Simulation summary

compound, case, theory, remark, result
amorphous Ga-Zn oxide (Ga:Zn = 1:5), "Zn atom (bonded to 4 O; 2.57 Å from the defect) at an O vacancy holding two H (charge +2; as one H on metal and a hydroxyl; the missing O was bonded to 2 Ga and 1 Zn; nearest metals Ga at 1.7 Å, Zn at 2.0 Å, Ga at 2.9 Å, Zn at 3.0 Å and Ga at 3.3 Å)", r²SCAN, such values missed their lab check; a learned potential made the glass, electric quadrupole interaction constant C_Q(⁶⁷Zn) 27.5 MHz; EFG asymmetry parameter η 0.27
amorphous In-Zn oxide (In:Zn = 1:3), "Zn atom (bonded to 4 O; 3.39 Å from the defect) at an O vacancy (charge +2; the missing O was bonded to 2 In and 1 Zn; nearest metals In at 2.4 Å, In at 2.4 Å, Zn at 2.7 Å, Zn at 3.0 Å and Zn at 3.4 Å)", r²SCAN, such values missed their lab check; a learned potential made the glass, electric quadrupole interaction constant C_Q(⁶⁷Zn) 22.0 MHz; EFG asymmetry parameter η 0.09
a-In–Ga–Zn–O with cation ratio In:Ga:Zn = 1:2:1, "Zn atom (bonded to 5 O; to 4 O without the defect; 2.99 Å from the defect) at an O vacancy (charge +2; the missing O was bonded to 2 In and 1 Ga; nearest metals Ga at 2.4 Å, In at 2.4 Å, In at 2.4 Å, Zn at 3.0 Å and In at 3.6 Å)", r²SCAN, such values missed their lab check; a learned potential made the glass, electric quadrupole interaction constant C_Q(⁶⁷Zn) -21.9 MHz; EFG asymmetry parameter η 0.40
amorphous In-Zn oxide (In:Zn = 1:5), "Zn atom (with a share of the trapped electrons; neighbours O at 1.93, 1.98 and 2.07 Å; nearest metal Zn at 2.43 Å; 1.5 Å from the defect) at an O vacancy (charge 0; the missing O was bonded to 1 In and 3 Zn; nearest metals Zn at 1.3 Å, Zn at 1.5 Å, Zn at 2.1 Å, In at 2.6 Å and In at 3.4 Å)", r²SCAN, such values missed their lab check; a learned potential made the glass; includes a lasting rearrangement of the glass, electric quadrupole interaction constant C_Q(⁶⁷Zn) -13.1 MHz; EFG asymmetry parameter η 0.89
amorphous In-Zn oxide (In:Zn = 1:2), "Zn atom (bonded to 4 O; 3.84 Å from the defect) at interstitial H (charge -1; as a hydroxyl; nearest metals Zn at 2.4 Å, Zn at 2.4 Å, Zn at 2.4 Å, Zn at 2.4 Å and In at 2.5 Å)", HSE06 on r2SCAN geometries, "such values missed their lab check; a learned potential made the glass; it may ionize in a larger cell; metals trap two of the electrons, and in HSE06 such forms are almost never as stable as charge +1", electric quadrupole interaction constant C_Q(⁶⁷Zn) -28.8 MHz
a-In–Ga–Zn–O with cation ratio In:Ga:Zn = 3:1:1, "Zn atom (bonded to 4 O at 1.90 to 2.29 Å), defect-free, quenched sample 7", LAK on r2SCAN geometries, such values missed their lab check; a learned potential made the glass, electric quadrupole interaction constant C_Q(⁶⁷Zn) 38.6 MHz
a-In–Ga–Zn–O with cation ratio In:Ga:Zn = 2:1:3, "Zn atom (bonded to 4 O; 3.27 Å from the defect) at an O vacancy (charge 0; the missing O was bonded to 1 In, 1 Ga and 1 Zn; nearest metals Ga at 1.7 Å, Zn at 1.7 Å, In at 2.2 Å, In at 3.0 Å and Zn at 3.3 Å)", r²SCAN, such values missed their lab check; a learned potential made the glass, electric quadrupole interaction constant C_Q(⁶⁷Zn) 22.7 MHz; EFG asymmetry parameter η 0.78
amorphous In-Ga-Zn oxide (In:Ga:Zn = 5:1:6), "Zn atom (bonded to 4 O; 3.68 Å from the defect) at an O vacancy (charge 0; the missing O was bonded to 4 Zn; nearest metals Zn at 1.6 Å, Zn at 1.6 Å, Zn at 1.7 Å, Zn at 2.1 Å and Ga at 3.5 Å)", LAK on r2SCAN geometries, such values missed their lab check; a learned potential made the glass, electric quadrupole interaction constant C_Q(⁶⁷Zn) 23.0 MHz
amorphous In-Ga-Zn oxide (In:Ga:Zn = 3:1:2), "Zn atom (neighbours O at 1.91, 2.01 and 2.05 Å; H at 1.67 Å; nearest metal Zn at 2.66 Å; 1.67 Å from the defect) at an O vacancy with one H 4.0 Å away (charge -1; as H on metal; the missing O was bonded to 2 In and 2 Zn; the metals nearest to the vacant site are In at 1.3 Å, In at 1.7 Å, In at 2.8 Å, Zn at 3.8 Å and Ga at 3.8 Å)", LAK on r2SCAN geometries, "such values missed their lab check; a learned potential made the glass; metals trap two of the electrons, and in HSE06 such forms are almost never as stable as charge +1; the sign means little, as η is near 1", electric quadrupole interaction constant C_Q(⁶⁷Zn) -21.8 MHz; EFG asymmetry parameter η 0.99
a-GaZnO (Ga:Zn = 1:2), "Zn atom (bonded to 3 O and 1 H; to 4 O without the defect; 1.94 Å from the defect) at an O vacancy holding one H (charge +1; as H on metal; the missing O was bonded to 1 Ga and 2 Zn; nearest metals Ga at 1.8 Å, Zn at 1.9 Å, Zn at 2.4 Å, Zn at 3.3 Å and Zn at 3.4 Å)", LAK on r2SCAN geometries, such values missed their lab check; a learned potential made the glass, electric quadrupole interaction constant C_Q(⁶⁷Zn) -26.9 MHz
a-In–Ga–Zn–O with cation ratio In:Ga:Zn = 1:1:2, "Zn atom (bonded to 4 O; 3.95 Å from the defect) at interstitial H (charge +1; as a hydroxyl; nearest metals Ga at 2.4 Å, Zn at 2.5 Å, Ga at 2.7 Å, Zn at 2.8 Å and In at 2.9 Å)", HSE06 on r2SCAN geometries, such values missed their lab check; a learned potential made the glass, electric quadrupole interaction constant C_Q(⁶⁷Zn) 24.9 MHz
a-GaZnO (Ga:Zn = 1:1), "Zn atom (bonded to 4 O; 3.67 Å from the defect) at interstitial H (charge -1; as a hydroxyl; nearest metals Ga at 2.5 Å, Zn at 2.6 Å, Zn at 2.7 Å, Ga at 2.7 Å and Ga at 3.6 Å)", HSE06 on r2SCAN geometries, such values missed their lab check; a learned potential made the glass; metals trap two of the electrons; includes a lasting rearrangement of the glass, electric quadrupole interaction constant C_Q(⁶⁷Zn) -14.6 MHz
a-In–Ga–Zn–O with cation ratio In:Ga:Zn = 1:4:1, "Zn atom (bonded to 5 O; to 4 O without the defect; 2.94 Å from the defect) at interstitial H (charge +1; as a hydroxyl; nearest metals Zn at 2.4 Å, In at 2.7 Å, In at 2.8 Å, Zn at 2.9 Å and Ga at 3.2 Å)", HSE06 on r2SCAN geometries, such values missed their lab check; a learned potential made the glass, electric quadrupole interaction constant C_Q(⁶⁷Zn) 33.4 MHz
amorphous InGaZnO4 generated with a cooling rate of 3 K/ps, "Zn atom (bonded to 4 O; 2.36 Å from the defect) at an O vacancy with one H 4.4 Å away (charge +1; as H on metal; the missing O was bonded to 2 Ga and 1 Zn; the metals nearest to the vacant site are Ga at 1.8 Å, Ga at 2.0 Å, Zn at 2.7 Å, Zn at 2.9 Å and Zn at 3.2 Å)", r²SCAN, such values missed their lab check; a learned potential made the glass, electric quadrupole interaction constant C_Q(⁶⁷Zn) 34.1 MHz; EFG asymmetry parameter η 0.09
a-In–Ga–Zn–O with cation ratio In:Ga:Zn = 1:3:6, "Zn atom (bonded to 4 O; 3.62 Å from the defect) at interstitial H (charge +1; as a hydroxyl; nearest metals Ga at 2.4 Å, Ga at 2.5 Å, Zn at 2.8 Å, In at 3.4 Å and Zn at 3.5 Å)", HSE06 on r2SCAN geometries, such values missed their lab check; a learned potential made the glass, electric quadrupole interaction constant C_Q(⁶⁷Zn) -19.1 MHz
amorphous In-Ga-Zn oxide (In:Ga:Zn = 1:3:2), "Zn atom (bonded to 5 O and 1 H; to 5 O without the defect; 2.07 Å from the defect) at an O vacancy holding two H (charge +2; as one H on metal and a hydroxyl; the missing O was bonded to 2 Ga and 2 Zn; nearest metals Zn at 1.5 Å, Ga at 1.9 Å, Zn at 2.2 Å, Ga at 2.3 Å and Ga at 3.3 Å)", LAK on r2SCAN geometries, such values missed their lab check; a learned potential made the glass, electric quadrupole interaction constant C_Q(⁶⁷Zn) 19.2 MHz